Computed values

initially clean amorphous InGaZnO4 with 6.0 O atoms per nm² each replaced by 2 Br, removal of one surface atom as GaBr3(g), in-plane supercell area: 1.16 nm2
functional: rev-vdW-DF2//r2SCAN+rVV10
remark: not checked against measurements; a rebuilt layer, which a real surface needn't reach; an upper bound; one patch of a glass that a learned potential made
ΔE_rem (minimum over sites found, any ligands supplied by the surface): 2.31 eV

Si0.5Ge0.5(100)-(2×1), with one H on each dimer atom, after adsorbing 13.1 O per nm², removal of one surface atom as SiH(g), 1.23 nm² cell
functional: HSE06//r2SCAN+rVV10
remark: not checked against measurements; a rebuilt layer, which a real surface needn't reach; an upper bound; one random arrangement of the alloy
ΔE_rem (minimum over sites found, any ligands supplied by the surface): 5.60 eV

(101) surface of α-cristobalite SiO2 at an initial F coverage of 4.9 nm⁻² and an added HF coverage of 0.6 nm⁻², removal of one surface atom as SiF4(g), in-plane supercell area: 1.63 nm2
functional: rev-vdW-DF2//r2SCAN+rVV10
remark: not checked against measurements; a rebuilt layer, which a real surface needn't reach; an upper bound
ΔE_rem (minimum over sites found, any ligands supplied by the surface): 4.65 eV

Si(100)-(2×1):H (one H on each dimer atom) after adsorbing 3.4 HCl per nm², removal of one surface atom as SiCl3(g), in-plane supercell area: 1.18 nm2
functional: HSE06//r2SCAN+rVV10
remark: not checked against measurements; a rebuilt layer, which a real surface needn't reach; an upper bound
ΔE_rem (minimum over sites found, any ligands supplied by the surface): 2.63 eV

hydroxylated bixbyite In2O3(111) (3.4 bridging OH/nm²) after adsorption of 0.6 HCl/nm², removal of one surface atom as H2O(g), in-plane supercell area: 1.78 nm2
functional: rev-vdW-DF2//r2SCAN+rVV10
remark: not checked against measurements; a rebuilt layer, which a real surface needn't reach; an upper bound
ΔE_rem (minimum over sites found, any ligands supplied by the surface): 1.04 eV

GaAs (110) surface, bare before adsorption, with 13.3 × 10¹⁴ Cl atoms/cm² adsorbed, removal of one surface atom as GaCl3(g), in-plane supercell area: 1.35 nm2
functional: RPBE//r2SCAN+rVV10
remark: not checked against measurements; a rebuilt layer, which a real surface needn't reach; an upper bound
ΔE_rem (minimum over sites found, any ligands supplied by the surface): -0.13 eV

F-decorated MoS2 single layer, 5.7 F adatoms per nm², removal of one surface atom as S2F(g), in-plane supercell area: 1.40 nm2
functional: r2SCAN+rVV10
remark: not checked against measurements; a rebuilt layer, which a real surface needn't reach; an upper bound; its electronic state is in doubt
ΔE_rem (minimum over sites found, any ligands supplied by the surface): 0.06 eV

InP (110) surface, bare before adsorption, with 8.2 × 10¹⁴ Cl atoms/cm² adsorbed, removal of one surface atom as InCl3(g), in-plane supercell area: 1.47 nm2
functional: RPBE//r2SCAN+rVV10
remark: not checked against measurements; a rebuilt layer, which a real surface needn't reach; an upper bound
ΔE_rem (minimum over sites found, any ligands supplied by the surface): 0.57 eV

TiN(111), with a full layer of O in the places of the next N, after adsorbing 9.7 F per nm², removal of one surface atom as TiF4(g), in-plane supercell area: 0.93 nm2
functional: r2SCAN+rVV10
remark: not checked against measurements; a rebuilt layer, which a real surface needn't reach; an upper bound
ΔE_rem (minimum over sites found, any ligands supplied by the surface): 2.52 eV

AlN (10-10) surface, bare before adsorption, with 4.3 × 10¹⁴ H atoms/cm² adsorbed, removal of one surface atom as NH3(g), in-plane supercell area: 0.93 nm2
functional: RPBE//r2SCAN+rVV10
remark: not checked against measurements; an upper bound
ΔE_rem (minimum over sites found, any ligands supplied by the surface): 4.86 eV

initially clean amorphous HfO2 after adsorption of 7.5 HF/nm², removal of one surface atom as HfF4(g), in-plane supercell area: 1.20 nm2
functional: rev-vdW-DF2//r2SCAN+rVV10
remark: not checked against measurements; a rebuilt layer, which a real surface needn't reach; an upper bound; one patch of a glass that a learned potential made
ΔE_rem (minimum over sites found, any ligands supplied by the surface): 3.23 eV

Al(111) + 29.0 O/nm² (adsorbed on the bare surface), removal of one surface atom as AlO(g), in-plane supercell area: 0.83 nm2
functional: RPBE//r2SCAN+rVV10
remark: not checked against measurements; a rebuilt layer, which a real surface needn't reach; an upper bound
ΔE_rem (minimum over sites found, any ligands supplied by the surface): 6.47 eV

hydroxylated β-Ga2O3(010) surface (initially 5.8 terminal OH nm⁻² and 5.8 bridging OH nm⁻²) at an adsorbed HCl coverage of 5.8 nm⁻², removal of one surface atom as GaCl3(g), in-plane supercell area: 1.37 nm2
functional: r2SCAN+rVV10
remark: not checked against measurements; a rebuilt layer, which a real surface needn't reach; an upper bound
ΔE_rem (minimum over sites found, any ligands supplied by the surface): 2.45 eV

Cu(111) + 1.5 Br/nm² (adsorbed on the bare surface), removal of one surface atom as Cu(g), in-plane supercell area: 0.66 nm2
functional: RPBE//r2SCAN+rVV10
remark: not checked against measurements; an upper bound
ΔE_rem (minimum over sites found, any ligands supplied by the surface): 3.52 eV

rearranged form of amorphous Ta2O5 with OH, after adsorbing 0.8 HF per nm², removal of one surface atom as H2O(g), 1.27 nm² cell
functional: r2SCAN+rVV10
remark: not checked against measurements; an upper bound; one patch of a glass that a learned potential made
ΔE_rem (minimum over sites found, any ligands supplied by the surface): 1.15 eV

NiAl (110) surface, bare before adsorption, with 8.7 × 10¹⁴ Cl atoms/cm² adsorbed, removal of one surface atom as NiCl2(g), in-plane supercell area: 0.92 nm2
functional: RPBE//r2SCAN+rVV10
remark: not checked against measurements; an upper bound
ΔE_rem (minimum over sites found, any ligands supplied by the surface): 2.67 eV

hydroxylated wurtzite ZnO(0001) with 5.6 nm⁻² bridging OH, dosed to an adsorbed HCl coverage of 1.8 nm⁻², removal of one surface atom as ZnCl2(g), in-plane supercell area: 1.08 nm2
functional: HSE06//r2SCAN+rVV10
remark: not checked against measurements; a rebuilt layer, which a real surface needn't reach; an upper bound; the polar slab has an unscreened field
ΔE_rem (minimum over sites found, any ligands supplied by the surface): 4.21 eV

structurally rearranged fluorine-bearing amorphous Al2O3 with 0.9 oxygen atoms per square nanometer each replaced by 2 F, removal of one surface atom as AlF3(g), in-plane supercell area: 1.11 nm2
functional: rev-vdW-DF2//r2SCAN+rVV10
remark: not checked against measurements; an upper bound; one patch of a glass that a learned potential made
ΔE_rem (minimum over sites found, any ligands supplied by the surface): 3.71 eV

initially bare rutile TiO2(110), after adsorbing 3.5 HF per nm², removal of one surface atom as H2O(g), 1.15 nm² cell
functional: RPBE//r2SCAN+rVV10
remark: not checked against measurements; a rebuilt layer, which a real surface needn't reach; an upper bound; sensitive to the slab's thickness
ΔE_rem (minimum over sites found, any ligands supplied by the surface): 0.42 eV

initially bare MgO(100), after adsorbing 8.5 HBr per nm², removal of one surface atom as MgBr2(g), 1.41 nm² cell
functional: HSE06//r2SCAN+rVV10
remark: not checked against measurements; a rebuilt layer, which a real surface needn't reach; an upper bound
ΔE_rem (minimum over sites found, any ligands supplied by the surface): 3.16 eV

bare buckled-dimer Ge(100), p(2×2) cell, following nitrogen adsorption to 3.1 × 10¹⁴ cm⁻², removal of one surface atom as Ge(g), in-plane supercell area: 1.28 nm2
functional: r2SCAN+rVV10
remark: not checked against measurements; a rebuilt layer, which a real surface needn't reach; an upper bound
ΔE_rem (minimum over sites found, any ligands supplied by the surface): 4.92 eV

initially bare Ag(100), after adsorbing 6.0 Cl per nm², removal of one surface atom as AgCl(g), 1.33 nm² cell
functional: RPBE//r2SCAN+rVV10
remark: not checked against measurements; an upper bound
ΔE_rem (minimum over sites found, any ligands supplied by the surface): 1.66 eV

F adsorbed on clean diamond C(100)-2×1 with unbuckled dimers, 23.7 atoms/nm², removal of one surface atom as CF3(g), in-plane supercell area: 1.01 nm2
functional: r2SCAN+rVV10
remark: not checked against measurements; a rebuilt layer, which a real surface needn't reach; an upper bound; r2SCAN+rVV10's magnetism here may be an artefact
ΔE_rem (minimum over sites found, any ligands supplied by the surface): 3.47 eV

β-Si3N4(10-10) slab, initially clean, following replacement of nitrogen by fluorine (4.5 N nm⁻², 3 F for each), removal of one surface atom as SiF4(g), in-plane supercell area: 1.32 nm2
functional: r2SCAN+rVV10
remark: not checked against measurements; a rebuilt layer, which a real surface needn't reach; an upper bound
ΔE_rem (minimum over sites found, any ligands supplied by the surface): 5.91 eV

W(110) + 3.5 Cl/nm² (adsorbed on the bare surface), removal of one surface atom as W(g), in-plane supercell area: 0.85 nm2
functional: RPBE//r2SCAN+rVV10
remark: not checked against measurements; an upper bound
ΔE_rem (minimum over sites found, any ligands supplied by the surface): 8.54 eV